DFT results

crystal; symmetry; theory; result
B2 CoAl; Pm-3m; DFT (LDA); volume 11 Å³/atom
orthorhombic Ni3Mn3Fe2; Pmmm, orthorhombic; PET-OMat-S (machine-learned potential); formation energy 0.0 eV/atom